Simulation summary

Calculations on MgAg2Se4 in I41/a with LDA yield a calculated band gap E_g of 0.0 eV.
Calculations on CaV2O6 in C2/m with GW (G₀W₀@r²SCAN) yield a calculated band gap E_g of 5.1 eV.
Calculations on In2SnGeTe6 in P31m with DD-RSH-CAM yield a calculated band gap E_g of 0.9 eV.
With HSE06, we obtain for orthorhombic perovskite BiInO3 in Pna21 (+1.2% equibiaxial strain in (001)) a calculated band gap E_g of 4.2 eV.
Calculations on CoPd5GeSi2 in Amm2 with PBEsol yield a calculated band gap E_g of 0.0 eV.
In the lab, Sb2Se1.5Te1.5 (alloy) shows an optical gap of 0.09 eV (optical properties). With M06-HF, we obtain for Sb4Se3Te3 in Cm a calculated band gap E_g of 4.0 eV.
With r²SCAN+SOC, we obtain for cubic BaFeO3 in Pm-3m (+1.2% equibiaxial strain in (111)) a calculated band gap E_g of 0.0 eV.
With HSE06, we obtain for Ge3Si in P-4m2 (uniaxially strained by +3% along [001], zero transverse strain) a calculated band gap E_g of 0.7 eV.
With HSE03, we obtain for Hf2ZrS2Te2Se2 in C2/m a calculated band gap E_g of 0.0 eV.
Calculations on Te2P2S in R-3m (fixed Te2As2S cell) with HSE06+D3 yield a calculated band gap E_g of 0.6 eV.
Calculations on Hg3SSeTe in P3m1 (fixed Cd3SSeTe cell) with HSE06 yield a calculated band gap E_g of 0.0 eV.
Calculations on CuAuIn4 in P4/mmm with HSE06 yield a calculated band gap E_g of 0.0 eV.
Calculations on SnHfS2Se2 in C2 with PBEsol yield a calculated band gap E_g of 0.4 eV.
With WC, we obtain for V4NiPd in Cmmm (-1.5% equibiaxial strain in (001)) a calculated band gap E_g of 0.0 eV.
Calculations on Ge2Si5C in Amm2 with LDA yield a calculated band gap E_g of 0.0 eV.
Calculations on Bi2TlO4F in C2/m with B3PW91 yield a calculated band gap E_g of 3.0 eV.